First-principles data

| Formula | Space group | Theory | Shrinkage by the RPA [%] |
|---|---|---|---|
| LiAg3O2 | Ibam | derived from r²SCAN and from the RPA on the volume (on r²SCAN's orbitals) | -0.5 |